Crystal  Symmetry  Method  Shear modulus [GPa]  Young's modulus [GPa]  observed
beta-SrCN2  R-3m  r2SCAN+rVV10  10  28  -
CdC4N2H4Cl2  C2/m  r2SCAN+rVV10  10  27  -
Ag7Cr8Hf8PbS32  Fmm2  r2SCAN  22  61  -
rock-salt ZnO  Fm-3m  r2SCAN  75  198  ZnO (P63mc): shear modulus 44.2 GPa, Young's modulus 127 GPa (ceramic, 298 K, extrapolated to zero porosity)